Computed values

(001) slab in vacuum with 6 cation layers cleaved from bulk θ-Al2O3 (space group C2/m), indexed on a 11.8 × 2.9 × 5.6 Å cell, 2×1 cell, with 2 NH3 taken up on each face per 34 Å² cell by r2SCAN+rVV10 (remark: not checked against measurements) -> surface stress along the cell's 5.81 Å edge (positive if tensile) -2.17 N/m, surface stress perpendicular to the cell's 5.81 Å edge (positive if tensile) -0.88 N/m, magnitude of the shear surface stress along the cell's 5.81 Å edge 0.86 N/m